Computed values

Q: What does DFT-LDA give for the (11-20) facet of trigonal VMo2CrN4 (P3m1, trigonal) (4.2 Å slab)?
A: The work function is 4.6 eV.

Q: What does DFT (r2SCAN) give for the (10-10) surface of Sc3O (R-3c) (8.1 Å film)?
A: The work function is 3.1 eV.

Task: estimate the DFT (PBEsol) result for the (11-20) surface of Ni2AgIn2 (P-3m1) (8.6 Å film).
Answer: work function 4.5 eV

Task: estimate the DFT (PBEsol) result for the (10-10) surface of Ta2W (P-3m1) (7.9 Å film).
Answer: work function 4.0 eV

Q: What does DFT (PBEsol) give for the (110) facet of cubic TiVMoCo (F-43m, cubic) (4.2 Å slab)?
A: The work function is 4.3 eV.

Task: estimate the HSE06+D3(BJ) result for an isolated sheet of monoclinic NbTi2Mo2S10 (Cm, monoclinic) (2L).
Answer: work function 6.2 eV

Task: estimate the WC result for the (101) surface of Ti4RuPd (P4/mmm) (5.8 Å film).
Answer: work function 2.9 eV

Task: estimate the HSEsol result for the (11-20) facet of trigonal Nb2CuCS2 (P3m1, trigonal) (6.6 Å slab).
Answer: work function 4.6 eV

Q: What does DFT (r2SCAN) give for the (100) facet of tetragonal HfGeS (P4/nmm, tetragonal) (3.6 Å slab)?
A: The work function is 4.5 eV.

Task: estimate the DFT (r2SCAN) result for the (100) surface of ZrTaC2 (P4/nmm) (9.6 Å film).
Answer: work function 3.5 eV

Task: estimate the hybrid DFT (HSE06) result for the (101) surface of Zr4NiCu (P4/mcc) (6.0 Å film).
Answer: work function 3.5 eV

Task: estimate the r2SCAN+SOC result for the (001) facet of orthorhombic Zr2Sn (Pnma, orthorhombic) (4.6 Å slab).
Answer: work function 4.2 eV